First-principles data

rev-vdW-DF2 gives a Pb-for-Mg substitution in AgAu9Mg2 [P4/mmm] (1 in 4) a density of states within about 0.4 eV of the Fermi level of 0.316 states/eV per atom.

r2SCAN+SOC predicts that CuPt2Ti [P4/mmm] has an energy of formation of -0.75 eV per atom.

rVV10 predicts that a Sb-for-Te substitution in HfSTe [P-3m1] (1 in 8) has a density of states within about 0.4 eV of the Fermi level of 0.334 states/eV per atom.

DFT (PBEsol) gives a neutral S vacancy (next to 3 Cd and 1 Mg) in MgCdS2 [P3m1] (32-atom cell) a calculated widest gap near the Fermi level of 1.306 eV and a calculated gap between filled and empty levels of 1.306 eV.

r2SCAN meta-GGA gives the AlB2-type yttrium diboride(10-11) surface (11.4 Å film) a mean distance to the nearest neighbour of 2.102 Å, a distance between the film's outermost nuclei of 9.395 Å and a shortest distance between two atoms of 1.806 Å.

PBEsol+SOC gives the N2PU2(10-11) surface [P-3m1] (5.8 Å film) a work function of 2.41 eV.

r2SCAN meta-GGA predicts that Ca substituting for In in Ti2InN [P63/mmc] (1 in 8) has a density of states within about 0.4 eV of the Fermi level of 0.549 states/eV per atom.

HSE06 hybrid DFT gives the Hg5SeTe4(1 0 0) surface [I-4] (5.1 Å film) an ionization potential of 5.76 eV.

DFT (PBEsol) predicts that BGe11N16 [P1] has a calculated widest gap near the Fermi level of 2.429 eV and a calculated gap between filled and empty levels of 0.000 eV.

r2SCAN+D3(BJ)-ATM predicts that the Au2CaIn2(1 0 0) surface [I4/mmm] (4.3 Å film) has a surface energy of 0.87 J/m².

HISS gives the (110) surface of NbMnFeAl [F-43m] (4.2 Å film) a density of states within about 0.2 eV of the Fermi level of 0.356 states/eV per atom, a spin polarisation near the Fermi level of 27.77 % and a largest spin moment on one atom of 3.843 μB.

DFT (PBEsol) gives the Ga8Sn(1 1 0) surface [I4/mmm] (12.3 Å film) a surface energy of 0.66 J/m².